Calculated properties

Compound; Symmetry; Theory; Result
tetragonal ScRh5Zn4; P4/mmm; r²SCAN; "elastic constant C11 256 GPa; elastic constant C12 147 GPa; elastic constant C13 143 GPa; elastic constant C33 274 GPa; elastic constant C44 89.4 GPa; elastic constant C66 106 GPa"
triclinic C5H10Cl3MoO2; P-1; r²SCAN+rVV10; "elastic constant C44 10.4 GPa; elastic constant C55 5.3 GPa; elastic constant C66 5.7 GPa; elastic constant C14 -0.2 GPa; elastic constant C15 2.4 GPa; elastic constant C16 -0.6 GPa"
monoclinic V7P4; C2/m; r²SCAN; "elastic constant C11 385 GPa; elastic constant C12 145 GPa; elastic constant C13 140 GPa; elastic constant C22 323 GPa; elastic constant C23 131 GPa; elastic constant C33 371 GPa"
GdBiO3; Cm; r²SCAN; "elastic constant C44 30.5 GPa; elastic constant C55 24.2 GPa; elastic constant C66 22.5 GPa; elastic constant C15 6.3 GPa; elastic constant C25 -0.4 GPa; elastic constant C35 12.5 GPa"
tetragonal Sr4SbAsO; I4mm; r²SCAN+rVV10; "elastic constant C11 98.2 GPa; elastic constant C12 24.9 GPa; elastic constant C13 25.3 GPa; elastic constant C33 76.6 GPa; elastic constant C44 28.9 GPa; elastic constant C66 34.8 GPa"
Hf2TiNi2Pd2As4; Pm; r²SCAN; elastic constant C46 3.4 GPa
trigonal Ba2Mg12Sn7; P-3; r²SCAN; elastic constant C15 2.0 GPa
orthorhombic La2Pd4Zn3; Cmce; r²SCAN; "elastic constant C11 141 GPa; elastic constant C12 71.3 GPa; elastic constant C13 83.9 GPa; elastic constant C22 137 GPa; elastic constant C23 82.5 GPa; elastic constant C33 138 GPa"